crystal, symmetry, method, ΔEf [eV atom⁻¹]
triclinic ZnGaAlSO3, P1, SevenNet-0 (machine-learned potential), -1.77
rhombohedral Mg2GeZn2O5, R3m, DFT (LDA), -2.00
trigonal NaInS2, P3m1, DFT-HSE06, -0.91
cubic MgZrRu4, F-43m, DFT-PBEsol, -0.11